| Formula | Space group | Case | Functional | IP [eV] |
|---|---|---|---|---|
| Al3AsSb2 | I-4m2, No. 119 | (100) surface, d_slab = 10.6 Å | HSE | 5.29 |